DFT results

When electron-impact ion-pair formation from gas-phase MoHCl₃ giving MoCl₃⁺ and H⁻ is calculated with ωB97M-V//ωB97X-D3(BJ) (remark: not checked against measurements), the thermochemical threshold energy at 0 K is 10.70 eV.
We ran HSE06 ΔSCF on an Al atom (bonded to 5 O at 1.83 to 1.96 Å; 1.6 Å from the defect's centre; 0.1 Å into the amorphous HfO2 from the interface) at an O vacancy (charge +2; 1.7 Å into the amorphous HfO2 from the interface) in a stack of amorphous HfO₂ on an amorphous Al₂O₃ substrate (remark: atoms' shifts narrowly missed their lab check; one small model of the interface; includes a wider rearrangement of the stack; the frozen core made Al's shifts 12% off in test molecules; the band offset between the layers probably has the wrong sign) and found that its core-level Al 2p binding-energy shift (relative to the mean line inside the amorphous Al2O3 without the defect) is 0.90 eV.
When tetragonal (P42/nmc) ZrO2 with In on 3.12% of the cation sites and Nb on 3.12% of the cation sites (stress-free, one quasi-random Zr30InNbO64 cell) is calculated with r2SCAN+rVV10, the effective coordination number of In is 6.1, the mean bond length of In is 2.182 Å, the effective coordination number of Zr is 6.6, the mean bond length of Zr is 2.153 Å, the effective coordination number of Nb is 4.3 and the mean bond length of Nb is 1.926 Å.
We ran LAK on r2SCAN geometries on an O atom (bonded to 1 In and 2 Ga; 3.18 Å from the defect) at an O vacancy (charge 0; the missing O was bonded to 3 In; nearest metals In at 1.7 Å, In at 2.1 Å, In at 2.4 Å, Ga at 2.9 Å and Ga at 3.5 Å) in InGaZnO₄ quenched into the amorphous state at 3 K ps⁻¹ (remark: such values missed their lab check; a learned potential made the glass) and found that its quadrupole coupling C_Q of ¹⁷O is 4.52 MHz.
We ran scalar-relativistic r2SCAN on a neutral Ne atom interacting with a neutral Pb atom in vacuum (lowest electronic state found) and found that its highest occupied orbital energy (0.25 Å apart) is -1.81 eV, its highest occupied orbital energy (0.3 Å apart) is -3.10 eV, its highest occupied orbital energy (0.35 Å apart) is -4.11 eV, its highest occupied orbital energy (0.4 Å apart) is -4.21 eV, its highest occupied orbital energy (0.45 Å apart) is -4.60 eV and its highest occupied orbital energy (0.5 Å apart) is -5.45 eV.
We ran transition-state theory on r2SCAN+rVV10 on the reaction [C11H19O2]* + Mo(CO)6 → [C11H19O2]Mo(CO)5* + CO at a full inhibitor layer of 2,2,6,6-tetramethyl-3,5-heptanedione (enol) (bound by Hthd + OH* → C11H19O2* + H2O; 1.8 per nm²) on amorphous Al₂O₃ surface bearing 7.2 OH groups per nm² (1.11 nm² cell, gas at 10 Pa) (remark: not checked against measurements; one patch of a glass that a learned potential made; the slab has a lower form; with estimated vibrations) and found that its log10 of the net rate per site in s⁻¹, ignoring competing reactions (150 °C) is -20.0, its log10 of the net rate per site in s⁻¹, ignoring competing reactions (250 °C) is -16.3 and its log10 of the net rate per site in s⁻¹, ignoring competing reactions (350 °C) is -13.7.
When a neutral F atom interacting with a neutral K atom in vacuum (lowest electronic state found, head-on collision, by centre-of-mass energy) is calculated with scalar-relativistic Hartree-Fock (remark: not checked against measurements), the distance of closest approach (at 1000 eV) is 0.3668 Å and the distance of closest approach (at 3000 eV) is 0.2245 Å.
We ran r2SCAN+rVV10 on a Ga dangling bond (backed by two As and one O) near the interface of Al2O3 on Ga-terminated GaAs(001) (0.5 Å into the GaAs from interface 2, the lower cation-terminated (001) face of GaAs against Al2O3, total charge 0, reaction: Ga• + H2 → Ga-H + H) (remark: one path at one site in one model; the released atom ends up bonded, not free; not checked against measurements) and found that its forward barrier is 0.60 eV, its reverse barrier is 0.49 eV and its reaction energy (final less initial state) is 0.11 eV.